At the Stillinger-Weber (force field) level, ordered Cd0.5Hg0.5S (P-4m2) (+1% uniaxial deformation along [110]) shows a strain-induced change in total energy of 0.531 meV/atom and a uniaxial stress (+ tensile, − compressive) of 0.685 GPa.
At the LDA (VWN) level, TiMoCN (R3m) shows a N(E) within ~0.2 eV of E_F of 0.397 states/eV per atom and an average electron speed at the Fermi level of 5.186 10⁵ m/s.
According to SCC-DFTB+LJ (tight binding), a two-dimensional (2D) nanosheet of C (under an in-plane biaxial strain of -0.8%) has a frequency of the lowest Γ-point optical mode (negative values denote imaginary frequencies) of 775.3 cm-1.
At the GGA-PBEsol level, Ge1 O2 (Pccn) shows a theoretical energy band gap of 3.23 eV. When Ge1 O2 (rutile, P42/mnm) is measured, the optical gap is 5.35 eV (direct-allowed transition).
According to GGA-PBEsol, Fe3 Ni5 Pt4 (Pmmm) has a theoretical energy band gap of 0.00 eV.
According to CHGNet 0.3.0 (machine-learned potential), Cd1 Hg1 S3 Zn1 (P3m1) (sheared by +2.25% between the [1-100] and [11-20] axes) has a strain-induced change in total energy of 0.304 meV/atom and a shear stress of 0.174 GPa.
At the PET-MAD-S 1.6 (machine-learned potential) level, ordered Mg0.5Cd0.5Te (P3m1) shows a frequency of the lowest Γ-point optical mode (negative values denote imaginary frequencies) of 36.84 cm-1.
At the GFN1-xTB (tight binding) level, Mo1 S1 Se1 (P-3m1) (remark: doubtful: it relaxed to a cell whose proportions differ from the given one's by over 8%) shows an average volume per atom of 19.0 Å³/atom.
At the GGA-PBE level, Ba1 O3 Ta1 (Pm-3m) (biaxially strained by -1.5% in the (111) plane) (remark: doubtful) shows a N(E) within ~0.2 eV of E_F of 0.238 states/eV per atom.
According to HSE, ordered In0.25Ga0.75Se (P3m1) (at the lattice parameters of InGa3S4) has a theoretical E_g^dir of 2.179 eV.
At the AM05 level, RuCo3Si4 (R3) (+4.5% biaxial strain in the (10-10) plane) shows a magnetic moment of 0.00 μB/atom.
At the GGA-PBE level, Mg3ZnTe4 (P-43m) (+1% biaxial strain in the (111) plane) shows a unit-cell parameter a of 6.456 Å, a mass per unit volume of 4.005 g/cc, a mean nearest-neighbor separation of 2.750 Å, a shortest center-to-vertex distance in the Mg coordination polyhedron of 2.813 Å, a longest Mg bond length in the first coordination shell of 2.827 Å and a perpendicular strain ε_⊥ along the (111) normal of -0.749 %.